DFT results

1. orthorhombic MgMnZn6 (space group Amm2), (010)-oriented surface, 8.3 Å film: r2SCAN (remark: doubtful) work function Φ 3.93 eV
2. Sc3Ga, (10-10) film, about 11 Å thick: HSE12s work function Φ 3.27 eV
3. RuFeIr3, (001)-oriented film, about 10 Å thick (on the ordered crystal's own axes), with Pt for the outermost Ir: PBEsol work function Φ 5.30 eV
4. hexagonal Nb4InC2P (space group P-6m2), (11-20)-oriented surface, 4.8 Å film: HSEsol work function Φ 4.02 eV
5. orthorhombic CaCuAl (space group Pnma), (100)-oriented surface, 14.0 Å film: HSE06 work function Φ 3.86 eV
6. tetragonal BaCuGa3 (space group I4mm), (100)-oriented surface, 4.4 Å film: HSE06 work function Φ 3.25 eV
7. cubic RuRhZnSn (space group F-43m), (110)-oriented surface, 6.5 Å film: PBEsol work function Φ 4.72 eV
8. monoclinic Nb2Se (space group C2/m), (100)-oriented surface, 20.8 Å film: HSE06 work function Φ 3.92 eV
9. Mg2RuGa (space group P63/mmc), (10-10) surface, 11.2 Å film: r2SCAN work function Φ 3.63 eV
10. Ir2Pt, (010)-oriented film, about 12 Å thick, with Rh for the outermost Ir: HSE06 work function Φ 5.46 eV
11. BaMg2Au, (001)-oriented film, about 13 Å thick (on the ordered crystal's own axes), with Cd for the outermost Mg: rev-vdW-DF2 work function Φ 3.64 eV
12. orthorhombic Cu2NiO3 (space group Pmmn), (010)-oriented surface, 4.7 Å film: HSEsol (remark: not the ground state; doubtful) work function Φ 4.70 eV